First-principles data

Formula	Symmetry	System	Functional	Remark	Surface energy [J/m²]
Hf5C4N	Immm	(105) surface	DFT (r2SCAN)	-	1.81
Y₁₆TiRh₁₅ (1 1 1) surface	Fm3̄m, cubic	-	DFT (r2SCAN)	-	1.32
orthorhombic magnesium germanium nitride (1 1 0) surface	-	-	DFT (r2SCAN)	may be polar	2.10
NaPb₂Se₃ (0 1 0) surface	Immm, orthorhombic	-	r2SCAN+rVV10	-	0.39
Li₂TaO₃ (1 0 5) surface	Immm, orthorhombic	-	r2SCAN+rVV10	-	1.21
Sr₅Ti₂N₆ (1 1 2̄) surface	C2/c, monoclinic	-	DFT (r2SCAN)	-	0.93
Ti₃PtN (112̄3) surface	R3̄c, rhombohedral	-	DFT (r2SCAN)	-	2.42
Zr₇In₃N₂ (0 1 0) surface	Cmmm, orthorhombic	-	DFT-PBEsol	-	1.23
CaB2C4	Amm2	(100) surface	r2SCAN+rVV10	may be polar	1.54
Cu₄Al₃ (145̄0) surface	R3̄, rhombohedral	-	DFT (r2SCAN)	-	1.16
SrAg₂ (0 3 1) surface	Imma, orthorhombic	-	DFT (r2SCAN)	-	0.75
delta-NiIn (2 1 1) surface	Pm3̄m, cubic	spin-restricted	DFT (r2SCAN)	-	1.14
YAl₃N₄ (0 1 0) surface	Cm, monoclinic	-	DFT (r2SCAN)	-	1.22
Ba₂CuScO₄ (1 0 1) surface	P4/mmm, tetragonal	-	r2SCAN+U+rVV10	-	1.05
Mn2Al2Ge	C2/m	(100) surface	DFT (r2SCAN)	-	1.41
In₃₂GeP₃₁ (2 1 1) surface	P4̄3m, cubic	-	r2SCAN+rVV10	-	1.02